Mo3PtS7Te (Pm) by r2SCAN+D3(BJ) → volume 20 Å³ per atom
PbCd₃SeTe₃ (Pmm2), +0.5% (001) biaxial strain by WC → mean electron mass 0.25 electron masses
VSi₂C₃ (Cmc2₁), ordering with Cmc21 symmetry, 44% of pairs unlike by DFT (PBEsol) → calculated band gap 0.0 eV
Mn6Ge2P (P-62m), spins ferromagnetic by r2SCAN meta-GGA (remark: doubtful: it relaxed to a cell whose proportions differ from the given one's by over 8%) → net moment 2.0 μB per atom
S (I4/mmm), at 2 GPa by DFT-LDA (remark: without LO-TO splitting) → top optical phonon 730 cm⁻¹ [expt.: S (orthorhombic (rhombic), Fddd) at ambient pressure: highest zone-centre phonon 477 cm⁻¹ (100 K, Raman-active Ag internal mode, Raman scattering)]
RbTlZn₂Sb₂ (P3̄m1) by PET-OMat-S (machine-learned potential) → elastic constant C44 11.08 GPa, Poisson's ratio (Hill average) 0.222, longitudinal speed of sound in a polycrystal 2.800 km/s, transverse speed of sound in a polycrystal 1.673 km/s, elastic Debye temperature 172.2 K
BaGd₂Se₃ (P3̄m1) by DFT (PBEsol) (remark: not the ground state) → lowest optical phonon at the zone centre (negative if imaginary) 77.34 cm⁻¹
Ti2NbNi3Cu3Al3 (Imm2), at 20 GPa by r2SCAN meta-GGA → lattice constant a 4.057 Å, lattice constant b 12.18 Å, lattice constant c 5.784 Å, density 7.394 g/cm³, mean distance to the nearest neighbour 2.459 Å, shortest distance from Ti to its first shell of neighbours 2.457 Å
NbCo₃Ge₂ (P4/mmm) by WC → net moment 0.2 μB per atom
NaLiH₂S₂ (Pm) by r2SCAN meta-GGA (remark: doubtful) → hole mass (harmonic mean over directions) 1.067 m_e
Ag₈Pb (I4/mmm) by DFT (PBEsol) → volume 18 Å³ per atom
Cu₂BiMnSe₄ (I4̄2m) by MACE-MPA-0 (machine-learned potential) → shear modulus (Hill average) 7.02 GPa, Young's modulus (Hill average) 19.99 GPa, elastic constant C11 52.29 GPa, elastic constant C12 38.97 GPa, elastic constant C13 38.73 GPa, elastic constant C33 56.72 GPa